Calculated properties

Q: What does r2SCAN+rVV10 give for the reaction P=O + H2 → P(H)-OH of one molecule with one P=O bond in BPSG with an atomic ratio B:P:Si = 3:2:14 (modeled as Si28B6P4O75) (at one 1.46 Å bond picked for a low transition state, with the attacked P bonded to O at 1.46, O at 1.55, O at 1.57 and O at 1.57 Å, and the double bond's O to 1 P, in the product) (remark: the glass is a bond-switching model)?
A: The Bader charge on the attacked P atom is 3.53 e, the net charge of the double-bond O atom (Bader partitioning) is -1.38 e, the QTAIM charge of the molecule's attacking H atom is -0.49 e and the AIM charge on the hydrogen atom being transferred is 0.62 e.

Task: estimate the rev-vdW-DF2 result for an ordered monolayer of the sulfonic acid C18H38O3S (R-SO3H → RSO3* + H*, R = octadecyl, H* on a surface anion) on clean rutile TiO2(110) (molecular coverage 3.49 nm⁻², 2 per periodic cell) (remark: this kind of calculation missed its lab check; sensitive to the slab's thickness; such tilts were far too large).
Answer: mean tilt angle θ of the tails relative to the surface normal 50 degrees

Q: What does HSE06 on r2SCAN geometries give for a Ga atom (bonded to 4 O; 3.98 Å from the defect) at interstitial H (charge -1; as a hydroxyl; nearest metals Zn at 2.7 Å, Ga at 2.7 Å, Ga at 2.9 Å, In at 2.9 Å and Ga at 3.2 Å) in amorphous In-Ga-Zn oxide (In:Ga:Zn = 1:3:2) (remark: such values missed their lab check; a learned potential made the glass; metals trap two of the electrons, and in HSE06 such forms are almost never as stable as charge +1)?
A: The ⁷¹Ga QCC (C_Q) is -12.6 MHz.

Q: What does r2SCAN+rVV10 give for a loss peak (mostly the symmetric C-H stretch of CH3 bonded to Ir) in the infrared difference spectrum (after less before, reacting groups only, field normal to the surface, 20 cm-1 line width) of the step Me* → CH2* + H* (earlier: Me is adsorbed alone) on bare Ir(111) (1.0 nm² cell) (remark: such values missed their lab check in r2SCAN+rVV10; other bonds also changed, which the equation doesn't show; the product may have lower forms)?
A: The ω_harm is 3003 cm-1.

Q: What does r2SCAN with semicore states give for an O atom (bonded to 2 In and 2 Zn at 1.90 to 2.23 Å) in amorphous oxide with a metal composition of In:Ga:Zn = 2:3:1 (quenched, defect-free, sample ID 3) (remark: such values missed their lab check; a learned potential made the glass)?
A: The ¹⁷O quadrupolar coupling constant C_Q is 1.35 MHz.

Task: estimate the r2SCAN+rVV10//rev-vdW-DF2 result for SiHI2 adsorbate on delta-Ni2Si(100) indexed with b < a < c, Ni termination, precovered with Si at 15.3 nm⁻² (A = 1.05 nm²) (remark: the same calculation in rev-vdW-DF2 missed its lab check on clean surfaces; an adsorbed state may be short-lived).
Answer: ΔΔE_ads vs. clean surface (positive = weaker binding) 1.89 eV

Q: What does DFT (r2SCAN) give for V_C at the interstitial-type Frank partial in carbon (C) [Fd-3m] (Burgers vector 1/3⟨111⟩, line along ⟨110⟩, fault plane (111), core structure: 5/7 ring, with every atom fourfold, one defect per 10.1 Å of line) (remark: this method missed its lab check in Si)?
A: The defect–dislocation interaction energy, attraction counted as positive, Fermi energy 0.14 eV above the valence band edge is 6.36 eV and the defect–dislocation interaction energy, attraction counted as positive, Fermi energy 3.3 eV above the valence band edge is 5.43 eV.

Q: What does DFT (r2SCAN) give for Re substituting for W (ReW) in tungstia (WO3) [P21/c]?
A: The number of unpaired electrons in the +1 charge state is 0.0 and the number of unpaired electrons in the 0 charge state is 1.

Q: What does PBEsol on r2SCAN geometries give for vacancy-assisted Na migration in IrAl [Pm-3m] (replacing iridium, with an iridium-site vacancy as its partner) (remark: not checked against measurements)?
A: The solute–vacancy binding enthalpy at 0 K (positive when the pair is bound) is -0.01 eV.

Q: What does LAK on r2SCAN geometries give for an In atom (bonded to 5 O at 2.11 to 2.22 Å) in amorphous In-Zn oxide (In:Zn = 5:1) (defect-free, quenched sample 7) (remark: such values missed their lab check, which had only other elements; a learned potential made the glass)?
A: The ¹¹⁵In quadrupolar coupling constant C_Q is 111 MHz.

Task: estimate the ωB97X-D3(BJ) result for the gas-phase ligand exchange Mo(N(CH3)2)4 + AlH3 → MoH(N(CH3)2)3 + AlH2(N(CH3)2).
Answer: reaction entropy change ΔS at 298 K and a pressure of 1 bar 57.0 J/(mol K) and reaction zero-point energy change ΔE_ZPE 2.1 kJ/mol

Task: estimate the HSE06 on r2SCAN geometries result for 3C-SiC (F-43m) with Zn on 3.12% of the Si sites (1.5×10²¹ cm⁻³) (periodic array of neutral dopants, at the undoped r2SCAN lattice, no spin-orbit coupling) (remark: not checked against measurements; its carriers are neither clearly free nor bound).
Answer: total spin moment per impurity 2 μ_B, atom-resolved magnetic moment M(Zn) 0.17 μ_B and moment carried by the atoms neighbouring zinc 0.69 μ_B

Task: estimate the r2SCAN+rVV10 result for Pca2₁ HfO2 with Ca on 6.25% and W on 6.25% of the cation sites (zero external stress, single Hf28Ca2W2O64 SQS cell, concerted ferroelectric switching via tetragonal geometry) (remark: this method missed its lab check; real films switch at far lower fields).
Answer: E_c,int from the path's maximum slope, forward direction 11.0 MV/cm and homogeneous-switching coercive field from the path's steepest slope, backward 12.5 MV/cm

Task: estimate the PBEsol on rescaled r2SCAN geometries result for the defect pair of copper and off-center sulfur, each replacing one aluminum atom, in aluminium (Al) [Fm-3m] (108 atoms in the defect-free supercell) (remark: the same calculation in r2SCAN missed its lab check on indium's pairs in Cu and Ag; may include binding to the vacancy beside S; may not be converged with the k-mesh).
Answer: binding energy of the lowest-energy configuration found (positive = attractive) 0.088 eV

Task: estimate the rev-vdW-DF2 result for 1T-PtSe2 (monolayer, free-standing), defect: Y adatom (remark: such values missed their lab check).
Answer: trap level E_t − E_v (2+/+) -0.57 eV, trap depth E_c − E_t (2+/+) 1.87 eV and ε(+2/+1) − E_vac -6.43 eV

Task: estimate the harmonic transition-state theory on optB88-vdW//rev-vdW-DF2 result for the reaction SiH3Cl* → SiH2Cl* + H* on Si-terminated CoSi2(111) precovered with 5.4 Co per nm² (1.12 nm² cell) (remark: the same calculation in rev-vdW-DF2 missed its lab check on clean surfaces' barriers; an adsorbed state may be short-lived; it may split as it lands; DFT didn't follow the whole path).
Answer: log10 of the forward rate constant in s⁻¹ at 200 °C 12.9, log10 of the forward rate constant in s⁻¹ at 300 °C 12.9 and log10 of the forward rate constant in s⁻¹ at 400 °C 12.9

Q: What does harmonic transition-state theory on RPBE//rev-vdW-DF2 give for the reaction Al(N(CH3)2)2(iPr-amd)* → Al(N(CH3)2)2* + iPr-amd* on Al-terminated NiAl(100) (iPr-amd: N,N'-diisopropylacetamidinate)?
A: The log10 of the forward rate constant in s⁻¹ at 200 °C is 8.2, the log10 of the forward rate constant in s⁻¹ at 300 °C is 9.1, the log10 of the forward rate constant in s⁻¹ at 400 °C is 9.7, the log10 of the site-normalized backward rate constant in s⁻¹ at unit coverages, 300 °C is -6.6 and the common logarithm of the reaction probability per molecule striking the surface from the gas at 300 °C is -15.3.

Task: estimate the DFT (r2SCAN) result for an O atom (of a hydroxyl; neighbours Ga at 1.94 Å (which has 4 O), Zn at 2.11 Å (4 O), Zn at 2.14 Å (4 O); H at 0.974 Å; 0.97 Å from the defect) at interstitial H (charge +1; as a hydroxyl; nearest metals Ga at 2.4 Å, Zn at 2.5 Å, Zn at 2.6 Å, Ga at 2.8 Å and Ga at 3.1 Å) in amorphous Ga-Zn oxide (Ga:Zn = 2:1) (remark: not checked against measurements; a learned potential made the glass; without the cell's charged background, about 0.2 eV higher per unit of positive charge; with the core hole its sign may differ).
Answer: initial-state O 1s core-level binding energy shift relative to the O average in the defect-free film 1.84 eV and ΔE_B(O 1s, initial state) with respect to the same site in the defect-free cell 2.26 eV

Task: estimate the r2SCAN+rVV10 result for InMe3 adsorbed on β-Si3N4(0001) with 6.0 Si-H and 6.0 NH per nm² (molecular adsorption, coverage 0.67 nm⁻²) (remark: not checked against measurements).
Answer: adsorption energy (negative if bound) -0.85 eV

Q: What does HSE06 + one-dimensional multiphonon theory give for the vacancy-Sn pair (VGa–SnGa) in gallium monoarsenide (GaAs) (N↑ − N↓ equivalent to 1 μB at q = -1 and 0 μB at q = -2) (remark: from an extrapolated curve; other routes probably dominate; such values missed their lab check badly, and real capture can be far faster)?
A: The electron capture cross section by direct multiphonon emission at 300 K for the defect in charge state -1 is 4.7e-21 cm², the electron capture cross section by direct multiphonon emission at 150 K for the defect in charge state -1 is 5.2e-24 cm², the electron capture cross section by direct multiphonon emission at 450 K for the defect in charge state -1 is 8.7e-20 cm², the nonradiative electron capture coefficient at 300 K, direct multiphonon emission, for a center initially in charge state -1 is 2.2e-13 cm³/s and the E_σ for electron capture near 300 K, initial charge state q = -1 is 0.21 eV.

Task: estimate the r2SCAN+rVV10 on rescaled r2SCAN geometries result for F at an interstitial site (F(i)) in hafnium(IV) carbide (HfC) [Fm-3m] (F pushes one C aside and takes its lattice position, F2 atmosphere at 1 bar, barring compound formation) (remark: not checked against measurements).
Answer: log10 of the fluorine solubility (atoms per host atom) at 100 °C -5.0, log10 of the fluorine solubility (atoms per host atom) at 400 °C -4.1 and log10 of the fluorine solubility (atoms per host atom) at 800 °C -3.7

Q: What does LAK on r2SCAN geometries give for an O atom (bonded to 3 Ga at 1.83 to 1.95 Å) in amorphous In-Ga oxide (In:Ga = 1:5) (defect-free, quenched sample 3) (remark: such values missed their lab check; a learned potential made the glass)?
A: The ¹⁷O quadrupolar coupling constant C_Q is 5.01 MHz.

Task: estimate the r2SCAN ΔSCF on r2SCAN+rVV10 geometries result for a C atom (bonded to 3 H and C) of intact adsorbed EtSH on pristine Cu2O (111) facet (surface coverage 0.81 nm⁻²) (remark: its lab check passed, but had no case like this; another termination may be more stable; the surface is metastable, as it has a lower form).
Answer: C 1s binding energy (referenced to the vacuum level of the adsorbate-free surface, calibrated to one measured line) 290.46 eV

Task: estimate the B2GP-PLYP-D3(BJ)//ωB97X-D3(BJ) result for the gas-phase dissociative ionization e⁻ + TeMe(NiPr2) → TeMe + NiPr2⁺ (rearranged) + 2 e⁻ (remark: not checked against measurements).
Answer: thermochemical reaction threshold ΔE(0 K) 6.31 eV